First-principles data

## GaFeNd₃S₇ (P6₃)
DFT (r2SCAN) results
electrons per atom (filled shells, S 3p): 4.7
band centre from the valence band top (filled shells, S 3p): -3.13 eV

## RbPaTiO5 (C2/c)
DFT (r2SCAN) results
r2SCAN gap without the coupling: 3.66 eV

## C₈H₆Br₄ (P2₁/c)
r2SCAN+rVV10 results
hole mass (along b): 1.2 m_e
hole mass (at 18° from [10−1]): 4.7 m_e
hole mass (along [101]): 19 m_e

## Y4NiPd3 (Pmm2)
DFT (r2SCAN) results
reflectance (450 nm): 48 %
reflectance (550 nm): 51 %
reflectance (633 nm): 53 %
reflectance (650 nm): 53 %

## Ti₂BaTeO₈ (C2/m)
DFT (r2SCAN) results
electrons per atom (filled shells, Te 5p): 1.2
band centre from the valence band top (filled shells, Te 5p): -5.37 eV
electrons per atom (filled shells, O 2p): 5.0
band centre from the valence band top (filled shells, O 2p): -1.85 eV

## CrPaGe2O8 (I-4m2)
hybrid DFT (HSE06) results
sizes of the largest moments within atomic spheres (Cr): 2.59 μB

## Sn₂Cu₂ScY (P3m1)
DFT (r2SCAN) results
states at Fermi level with spin-orbit coupling: 0.14 per eV per atom

## C12H17NO7 (C2)
r2SCAN+rVV10 results
computed band gap: 5.27 eV

## VTa₁₄ (P4₂/mnm)
DFT (r2SCAN) results
formation energy: -0.01 eV per atom

## Pt₅Pd₂Rh (Fmmm)
DFT (r2SCAN) results
shear modulus: 82.8 GPa
Young's modulus: 223 GPa
Poisson ratio: 0.35
density: 17.8 g/cm³
hydrostatic bulk modulus: 240 GPa
universal anisotropy index: 0.63

## Hf₄MnS₈ (R3̄m)
DFT (r2SCAN) results
largest spin moment within a sphere: 4.25 μB

## InAu₂Ca₂ (P4/mbm)
DFT (r2SCAN) results
absorption of a small sphere in water (400 to 700 nm): 29 μm²/μm³
absorption of a small sphere in water (700 to 1350 nm): 5.9 μm²/μm³

## Pt₉ZrY₂ (P4/mmm)
DFT (r2SCAN) results
states at the Fermi level: 0.52 per eV per atom

## Ga₆RuSr₂ (P3̄m1)
DFT (r2SCAN) results
interband ε2 (3 eV): 12
interband ε2 (5 eV): 7.1

## NbBa₃NaS₆ (R3̄c)
hybrid DFT (HSE06) results
computed least direct gap: 1.82 eV
computed band gap with spin-orbit coupling: 1.75 eV

## In₄RhNiEu₂ (Amm2), 151Eu Mössbauer resonance
DFT (r2SCAN) results
mean isomer shift against EuF3: -7.8 mm/s

## 57R-silicon carbide (R3m)
DFT (r2SCAN) results
gap slope with pressure: -0.4 meV/GPa
computed gap slope with log volume: 0.08 eV
computed least direct gap slope with log volume: -0.16 eV
hydrostatic bulk modulus: 228 GPa
experiment: SiC (3C, F-43m): pressure slope of the gap = -3.4 meV/GPa (reanalysed experimental data, absorption edge); SiC (phase not stated): bulk modulus = 213 GPa (ceramic)

## Cu₂BiLa₃O₈ (P4mm)
r2SCAN+U results
electrons per atom (filled shells, Bi 6p): 1.3
band centre from the valence band top (filled shells, Bi 6p): -3.54 eV
electrons per atom (filled shells, Cu 3d): 9.3
band centre from the valence band top (filled shells, Cu 3d): -4.05 eV
electrons per atom (filled shells, O 2p): 4.9
band centre from the valence band top (filled shells, O 2p): -2.01 eV

## Pr₂SiO₄Te (Pbcm)
DFT (r2SCAN) results
formation energy: -3.15 eV per atom

## HfTaMo6 (Amm2)
DFT (r2SCAN) results
resistivity times mean free path along worst axis: 9.63 ×10⁻¹⁶ Ω m²

## Ca₃P₃N₇ (P2/c)
DFT (r2SCAN) results
gap slope with pressure: -0.8 meV/GPa
computed gap slope with log volume: 0.08 eV
computed least direct gap slope with log volume: -1.66 eV
hydrostatic bulk modulus: 97.1 GPa

## In₃AuY (I4mm)
DFT (r2SCAN) results
unscreened plasma energy of free electrons: 4.02 eV
least unscreened plasma energy over polarisations: 2.47 eV
lowest plasmon: 11.43 eV
plasmonic quality −ε1/ε2 at 633 nm: 0.12
sunlight absorbed by an opaque piece: 37 %
daylight through a 10 nm film: 15 %

## CrTi₃B₄ (Pmmm)
DFT (r2SCAN) results
magnetisation: 0.18 T
spin polarisation at Fermi level: -47 %

## MoTl₂F₆ (P3̄m1)
r2SCAN+U results
sizes of spin moments (with spin-orbit coupling, Mo): 1.11 μB
net spin moment (with spin-orbit coupling): 1.99 μB per formula unit

## TiNiRb₂S₄ (P1̄)
r2SCAN+rVV10 shifted to the HSE06 gap results
refractive index at 589 nm (perpendicular to the ab plane): 2.09
refractive index at 589 nm (at 23° from a): 2.14
refractive index at 589 nm (at 38° from b): 2.48

## GaYTe₃ (Ama2)
r2SCAN+rVV10 results
mean Bader charge (Y): 1.86 e
mean Bader charge (Ga): 0.70 e
mean Bader charge (Te): -0.85 e

## CaBe2Ge2-type Ir₂HoSi₂
DFT (r2SCAN) results
resistivity times mean free path along worst axis: 42.8 ×10⁻¹⁶ Ω m²

## Y2Fe2Rh2IrB4 (Fmmm)
DFT (r2SCAN) results
states at the Fermi level: 0.36 per eV per atom

## RhPdCuSb (F-43m)
DFT (r2SCAN) results
interband ε2 (3 eV): 9.7
interband ε2 (5 eV): 7.6

## Zn₃PtY₃Ge₂ (P6̄2m)
DFT (r2SCAN) results
electrons per atom (filled shells, Y 4d): 2.3
band centre from the Fermi level (filled shells, Y 4d): -2.48 eV
electrons per atom (filled shells, Pt 5d): 9.1
band centre from the Fermi level (filled shells, Pt 5d): -3.37 eV
electrons per atom (filled shells, Zn 3d): 10
band centre from the Fermi level (filled shells, Zn 3d): -7.26 eV

## In₄Mg₄Ca₃ (Immm)
DFT (r2SCAN) results
absorption of a small sphere in water (400 to 700 nm): 16 μm²/μm³
absorption of a small sphere in water (700 to 1350 nm): 6.1 μm²/μm³

## C₁₅H₁₆N₂O₄ (P1̄)
r2SCAN+rVV10 shifted to the HSE06 gap results
onset of direct absorption at 1 per μm: 3.84 eV
computed onset above band gap: 0.24 eV
onset of direct absorption at 10 per μm: 4.77 eV
direct absorption at 589 nm: 0.00 per μm
efficiency of an ideal solar cell 0.5 μm thick by direct absorption: 0.3 %